Simulation summary

amorphous Ga-Zn oxide (Ga:Zn = 2:1), Ga atom (bonded to 4 O; 3.59 Å from the defect) at interstitial H (charge -1; as a hydroxyl; nearest metals Ga at 2.5 Å, Ga at 2.5 Å, Zn at 2.6 Å, Zn at 2.7 Å and Ga at 3.1 Å); r2SCAN (remark: such values missed their lab check; a learned potential made the glass; metals trap two of the electrons, and in HSE06 such forms are almost never as stable as charge +1; includes a lasting rearrangement of the glass); quadrupole coupling C_Q of ⁷¹Ga: -13.9 MHz; field-gradient asymmetry η: 0.75